Simulation summary

Task: estimate the hybrid DFT (HSE06) result for kyawthuite (BiO₄Sb) (space group C2/c).
Answer: calculated Eg^dir 4.39 eV, density ρ 8.26 g/cm³ and energy above the convex hull of competing phases -68 meV/atom

Task: estimate the hybrid DFT (HSE06) result for Br₂Cl₃Nb (space group C2/m).
Answer: calculated Eg^dir 2.70 eV